DFT results

r²SCAN + spin-orbit coupling + Boltzmann transport with a constant mean free path predicts that Ba3Ge2N2 (space group P21/m) (r2SCAN-relaxed structure, b < a < c) (remark: the same calculation in r2SCAN missed its lab check; without dispersion, so weakly bound layers or chains may lie too far apart; so anisotropic that a polycrystal's value can lie far from the mean; numerically unsure, as it hardly conducts in one direction) has a 295 K Hall concentration (unsigned, from the mean Hall coefficient) of 0.976 ×10²² cm⁻³.

PBEsol + Boltzmann transport with a constant mean free path gives Mo5Ge3 (space group I4/mcm) (r2SCAN-optimized geometry) (remark: the same calculation in r2SCAN missed its lab check) a 295 K Hall concentration (unsigned, from the mean Hall coefficient) of 1.96 ×10²² cm⁻³ and a Hall mobility per nm of mean free path at 295 K of 1.91 cm²/(V s).

PBEsol + Boltzmann transport with a constant mean free path predicts that Zn3Y (space group Pnma) (r2SCAN-relaxed structure, b < a < c) (remark: the same calculation in r2SCAN missed its lab check) has a 295 K Hall concentration (unsigned, from the mean Hall coefficient) of 1.89 ×10²² cm⁻³ and a Hall mobility per nm of mean free path at 295 K of 1.89 cm²/(V s).

r²SCAN + Boltzmann transport with a constant mean free path predicts that Nb4CoSi (space group P4/mcc) (r2SCAN structure) (remark: this method missed its lab check; the bands' parts of the mean Hall coefficient nearly cancel, so unequal scattering could change even its sign) has a 295 K Hall concentration (unsigned, from the mean Hall coefficient) of 3.67 ×10²² cm⁻³ and a Hall mobility per nm of mean free path at 295 K of 1.05 cm²/(V s).

r²SCAN + Boltzmann transport with a constant mean free path predicts that SnRhLa (space group P-62m) (r2SCAN-optimized geometry) (remark: this method missed its lab check) has a 295 K Hall concentration (unsigned, from the mean Hall coefficient) of 3.64 ×10²² cm⁻³ and a Hall mobility per nm of mean free path at 295 K of 0.841 cm²/(V s).

PBEsol + Boltzmann transport with a constant mean free path predicts that MnP-type SnPd (r2SCAN-relaxed structure, b < a < c) (remark: the same calculation in r2SCAN missed its lab check) has a 295 K Hall concentration (unsigned, from the mean Hall coefficient) of 4.14 ×10²² cm⁻³ and a Hall mobility per nm of mean free path at 295 K of 0.895 cm²/(V s).

PBEsol + Boltzmann transport with a constant mean free path gives CoSn-type PbRh (r2SCAN-optimized geometry) (remark: the same calculation in r2SCAN missed its lab check; so anisotropic that a polycrystal's value can lie far from the mean) a 295 K Hall concentration (unsigned, from the mean Hall coefficient) of 0.821 ×10²² cm⁻³.

r²SCAN + Boltzmann transport with a constant mean free path predicts that Rh3ScC (space group Pm-3m) (r2SCAN-optimized geometry) (remark: this method missed its lab check; its Fermi surface is small, so slight doping could change this greatly; the bands' parts of the mean Hall coefficient nearly cancel, so unequal scattering could change even its sign) has a 295 K Hall concentration (unsigned, from the mean Hall coefficient) of 0.927 ×10²² cm⁻³ and a Hall mobility per nm of mean free path at 295 K of 0.387 cm²/(V s).